Calculated properties

CaCu5-type LaNi5 (space group P6/mmm), +1.6% biaxial strain in the (0001) plane
functional: PW91
magnetic moment: 0.2 μB per atom